Simulation summary

Q: What does DFT-r2SCAN give for a Zn atom (bonded to 6 O; 3.32 Å from the defect) at interstitial H (charge -1; as H on metal; nearest metals Zn at 1.6 Å, Ga at 2.6 Å, Ga at 2.7 Å, Ga at 3.1 Å and Ga at 3.1 Å) in amorphous In-Ga-Zn-O (In:Ga:Zn = 2:3:1) (remark: such values missed their lab check; a learned potential made the glass; usually not the lowest form at this charge)?
A: The ⁶⁷Zn quadrupole coupling constant (C_Q) is 22.7 MHz and the η (EFG) is 0.48.

Q: What does r2SCAN-D4//ωB97X-D3(BJ) (ωB97X-V for some structures) give for Ru(C6H6) + H2 → RuH2(C6H6) (gas phase, oxidative addition) (remark: the same calculation in ωB97M-V missed its lab check on activation energies; DFT didn't confirm the whole path)?
A: The enthalpy of the transition state at 298 K relative to the separated reactants for step 2 of 2 on the triplet pathway is -82.1 kJ/mol.

Q: What does PBE0-D3(BJ)/SMD//B3LYP-D4 with 12 explicit outer waters give for the aqueous conversion of [SiO2(OH)2]²⁻ to [Si(C2O4)(OH)4]²⁻ by uptake of one neutral C2H2O4 molecule (ligand, in any protonation state: oxalate) (remark: not checked against measurements, and ωB97M-V/SMD's mean absolute error on binding constants is 1.8 log units)?
A: The decimal logarithm of the equilibrium constant K at 25 °C is 5.1.

Q: What does HSE06 (partly with r2SCAN force constants) + T-matrix and Boltzmann transport give for S at the O position in ZnO (charge q = 0, n_def = 1×10²⁰ cm⁻³) (remark: the same calculation in r2SCAN missed its lab check)?
A: The average defect scattering rate of 1.5 THz phonons from mass contrast alone is 0.045 ns⁻¹, the average defect scattering rate of 2 THz phonons from mass contrast alone is 0.14 ns⁻¹, the average defect scattering rate of 3 THz phonons from mass contrast alone is 1.2 ns⁻¹ and the average defect scattering rate of 4 THz phonons from mass contrast alone is 0.97 ns⁻¹.